Calculated properties

optB86b-vdW run on TiTaSe (P4/nmm) finished: crystallographic density D_x = 9.31 g/cm³, signed distance to the hull of all other phases (positive above) = 32 meV per atom, density of states at the Fermi level = 0.58 per eV per atom
r2SCAN+rVV10 run on Ba2TmCl7 (P21/c) finished: crystallographic density D_x = 4.23 g/cm³, signed distance to the hull of all other phases (positive above) = -12 meV per atom
DFT (r2SCAN) run on Tb2Ir2Pb (C2/c) finished: crystallographic density D_x = 13.66 g/cm³, signed distance to the hull of all other phases (positive above) = 56 meV per atom, density of states at the Fermi level = 0.67 per eV per atom
DFT (r2SCAN) run on Ti4Ga2AlGe5 (I-4m2) finished: crystallographic density D_x = 6.27 g/cm³, signed distance to the hull of all other phases (positive above) = 26 meV per atom, E_coh = 4.40 eV per atom, density of states at the Fermi level = 0.46 per eV per atom
DFT (r2SCAN) run on Y2SiS (Cmcm) finished: crystallographic density D_x = 4.59 g/cm³, signed distance to the hull of all other phases (positive above) = 50 meV per atom, E_coh = 5.55 eV per atom, density of states at the Fermi level = 0.42 per eV per atom
r2SCAN+U run on NaGdTiO4 (Pbcm) finished: crystallographic density D_x = 5.47 g/cm³, signed distance to the hull of all other phases (positive above) = 15 meV per atom
DFT (r2SCAN) run on Ta3Te4S2 (C2/m) finished: crystallographic density D_x = 7.75 g/cm³, signed distance to the hull of all other phases (positive above) = 24 meV per atom, E_coh = 4.99 eV per atom, density of states at the Fermi level = 0.36 per eV per atom
DFT (r2SCAN) run on Ca3Fe2O7 (Cmc21) finished: crystallographic density D_x = 4.22 g/cm³, signed distance to the hull of all other phases (positive above) = 2 meV per atom, E_coh = 5.39 eV per atom, density of states at the Fermi level = 0.16 per eV per atom
DFT (r2SCAN) run on CaNiGe (Pnma) finished: crystallographic density D_x = 5.33 g/cm³, signed distance to the hull of all other phases (positive above) = 47 meV per atom, E_coh = 4.08 eV per atom, density of states at the Fermi level = 0.63 per eV per atom
DFT (r2SCAN) run on Ca2Rh3P3 (Immm) finished: crystallographic density D_x = 5.95 g/cm³, signed distance to the hull of all other phases (positive above) = 42 meV per atom, E_coh = 4.92 eV per atom, density of states at the Fermi level = 0.31 per eV per atom
DFT (r2SCAN) run on Heusler Co2FeGe finished: crystallographic density D_x = 8.83 g/cm³, signed distance to the hull of all other phases (positive above) = -23 meV per atom, E_coh = 4.69 eV per atom, density of states at the Fermi level = 0.15 per eV per atom
DFT (r2SCAN) run on TiMoN2 (Pnma) finished: crystallographic density D_x = 7.20 g/cm³, signed distance to the hull of all other phases (positive above) = 143 meV per atom, E_coh = 6.07 eV per atom, density of states at the Fermi level = 0.38 per eV per atom
DFT (r2SCAN) run on wurtzite-stannite Ag2HgGeS4 finished: crystallographic density D_x = 5.53 g/cm³, signed distance to the hull of all other phases (positive above) = -6 meV per atom, E_coh = 3.02 eV per atom; vs experimental value: Ag2HgGeS4 (orthorhombic): density 5.629 g/cm³ (calculated from X-ray cell)
hybrid DFT (HSE06) run on Tb2SnTe (I41/amd) finished: crystallographic density D_x = 7.83 g/cm³, signed distance to the hull of all other phases (positive above) = -2 meV per atom
DFT-PBEsol run on Hf2Te (C2/m) finished: crystallographic density D_x = 11.58 g/cm³, signed distance to the hull of all other phases (positive above) = -6 meV per atom, density of states at the Fermi level = 0.74 per eV per atom
DFT (r2SCAN) run on Sc3InO (Pm-3m) finished: crystallographic density D_x = 5.06 g/cm³, signed distance to the hull of all other phases (positive above) = -25 meV per atom, E_coh = 5.08 eV per atom, density of states at the Fermi level = 0.65 per eV per atom
r2SCAN+D4 run on ScGeTe4 (Cmc21) finished: crystallographic density D_x = 5.78 g/cm³, signed distance to the hull of all other phases (positive above) = 55 meV per atom, density of states at the Fermi level = 0.29 per eV per atom
r2SCAN+rVV10 run on gamma-TiCu (P4/nmm) finished: crystallographic density D_x = 6.62 g/cm³, signed distance to the hull of all other phases (positive above) = -10 meV per atom, E_coh = 4.67 eV per atom, density of states at the Fermi level = 0.58 per eV per atom; vs experimental value: TiCu (amorphous): density 6.25 g/cm³
r2SCAN+U run on chromium trifluoride (CrF3) (R-3c) finished: crystallographic density D_x = 3.90 g/cm³, signed distance to the hull of all other phases (positive above) = -209 meV per atom; vs experimental value: density 3.8 g/cm³ (rhombohedral)
DFT (r2SCAN) run on Hf3Zr2Si4 (P21/c) finished: crystallographic density D_x = 8.52 g/cm³, signed distance to the hull of all other phases (positive above) = -13 meV per atom, E_coh = 6.38 eV per atom, density of states at the Fermi level = 0.49 per eV per atom
r2SCAN+rVV10 run on Ru11IrO48 (C2) finished: crystallographic density D_x = 3.99 g/cm³, signed distance to the hull of all other phases (positive above) = 113 meV per atom, E_coh = 4.28 eV per atom
r2SCAN+rVV10 run on Ce3GeTe2 (C2/m) finished: crystallographic density D_x = 6.52 g/cm³, signed distance to the hull of all other phases (positive above) = -23 meV per atom, E_coh = 5.19 eV per atom, density of states at the Fermi level = 0.46 per eV per atom
DFT (r2SCAN) run on NbPtSi (Pnma) finished: crystallographic density D_x = 11.52 g/cm³, signed distance to the hull of all other phases (positive above) = -108 meV per atom, E_coh = 6.46 eV per atom, density of states at the Fermi level = 0.49 per eV per atom
DFT (r2SCAN) run on Ag16Mg7CdO32 (I-4), treated as non-magnetic finished: crystallographic density D_x = 6.47 g/cm³, E_coh = 3.47 eV per atom
r2SCAN+rVV10 run on LiGeSbSe3 (P21/c) finished: crystallographic density D_x = 5.17 g/cm³, signed distance to the hull of all other phases (positive above) = 38 meV per atom, E_coh = 3.30 eV per atom
DFT (r2SCAN) run on Y5ZrN6 (C2/m) finished: crystallographic density D_x = 6.08 g/cm³, signed distance to the hull of all other phases (positive above) = -11 meV per atom, E_coh = 6.56 eV per atom, density of states at the Fermi level = 0.13 per eV per atom
vdW-DF3-opt2 run on 3R-tantalum(IV) sulfide finished: crystallographic density D_x = 7.07 g/cm³, signed distance to the hull of all other phases (positive above) = -3 meV per atom, density of states at the Fermi level = 0.79 per eV per atom; vs experimental value: TaS2 (trigonal): density 7.16 g/cm³ (powder, x-ray diffraction)
r2SCAN+rVV10 run on Ga4GeC4 (P63mc) finished: crystallographic density D_x = 6.04 g/cm³, signed distance to the hull of all other phases (positive above) = 457 meV per atom, E_coh = 4.77 eV per atom
r2SCAN+rVV10 run on Ag4TeS5 (P-1) finished: crystallographic density D_x = 4.93 g/cm³, signed distance to the hull of all other phases (positive above) = 122 meV per atom, E_coh = 3.03 eV per atom
DFT (r2SCAN) run on Nb2PtAl3 (P63/mmc) finished: crystallographic density D_x = 8.21 g/cm³, signed distance to the hull of all other phases (positive above) = -100 meV per atom, E_coh = 5.65 eV per atom, density of states at the Fermi level = 0.22 per eV per atom
DFT (r2SCAN) run on BaCu7Ga6 (Ibam) finished: crystallographic density D_x = 7.84 g/cm³, signed distance to the hull of all other phases (positive above) = -30 meV per atom, E_coh = 3.58 eV per atom, density of states at the Fermi level = 0.21 per eV per atom
DFT (r2SCAN) run on Ca2YSbO6 (P21/c) finished: crystallographic density D_x = 4.91 g/cm³, signed distance to the hull of all other phases (positive above) = -31 meV per atom, E_coh = 5.73 eV per atom